InGa3Al2As6 (P1) / SG4 / computed maximum gap around the Fermi energy 0.734 eV / computed E_LUMO − E_HOMO 0.734 eV
AgZr2Sc6 (P-62m) / r²SCAN / cell parameter a 8.515 Å / c-axis length 3.326 Å / density 4.453 g/cm3 / mean nearest-neighbour distance 3.014 Å / min. internuclear distance 2.878 Å